Computed values

| Crystal | Symmetry | Method | Result |
|---|---|---|---|
| SrSc2O4 | Pnma | harmonic phonons in HSE06 (as a correction to r2SCAN's) | mean phonon frequency by HSE06 334 cm⁻¹; zero-point energy by HSE06 62.2 meV per atom; lowest phonon among the waves that double the cell (negative if imaginary) by HSE06 60 cm⁻¹; top of the phonon spectrum by HSE06 672 cm⁻¹; root-mean-square displacement of O along one axis at 0 K by HSE06 0.0542 Å; mean force constant of O by HSE06 167 N/m |
| triclinic V₂NiO₆ | - | harmonic phonons in HSE06 (as a correction to r2SCAN's, with PBEsol+U's Born charges) | mean phonon frequency by HSE06 418 cm⁻¹; zero-point energy by HSE06 77.7 meV per atom; lowest phonon among the waves that double the cell (negative if imaginary) by HSE06 56 cm⁻¹; top of the phonon spectrum by HSE06 1086 cm⁻¹; root-mean-square displacement of O along one axis at 0 K by HSE06 0.0571 Å; mean force constant of O by HSE06 267 N/m |
| Magnéli phase V₅O₉ | - | harmonic phonons in HSE06 (with PBEsol+U's Born charges) | mean phonon frequency by HSE06 409 cm⁻¹; zero-point energy by HSE06 76.1 meV per atom; lowest phonon among the waves that double the cell (negative if imaginary) by HSE06 83 cm⁻¹; top of the phonon spectrum by HSE06 907 cm⁻¹; root-mean-square displacement of V along one axis at 0 K by HSE06 0.0367 Å; mean force constant of V by HSE06 380 N/m |
| Ba₃Sr₄O₇ (barium strontium oxide) | No. 71 | harmonic phonons in HSE06 (as a correction to r2SCAN's) | mean phonon frequency by HSE06 190 cm⁻¹; zero-point energy by HSE06 35.3 meV per atom; lowest phonon among the waves that double the cell (negative if imaginary) by HSE06 32 cm⁻¹; top of the phonon spectrum by HSE06 454 cm⁻¹; root-mean-square displacement of Ba along one axis at 0 K by HSE06 0.0368 Å; mean force constant of Ba by HSE06 107.3 N/m |